r2SCAN+rVV10 gives (tert-butylimido)tris(dimethylamido)tantalum adsorbed on a full inhibitor layer of butanethiol (bound by BuSH → C4H9S* + ½ H2; 5.9 per nm²) on clean (110) facet of Mo (1.54 nm² periodic slab model) a shortest distance from the molecule's H to an inhibitor's H of 2.16 Å, a height of the precursor's Ta above the undisturbed layer's top heavy atom of 4.3 Å and a net Bader charge of the adsorbed molecule of 0.01 e.